When the gas-phase reaction [IrCl(cod)]2 → 2 IrCl(cod) (cod: 1,5-cyclooctadiene) is calculated with r2SCAN-D4//PBE0-D3(BJ) (remark: not checked against measurements), the dissociation enthalpy ΔH at 298 K is 253.3 kJ mol⁻¹.